DFT results

r2SCAN gives Ag2 Al1 Mg1 (No. 123) a volume of 17.0 Å^3/atom.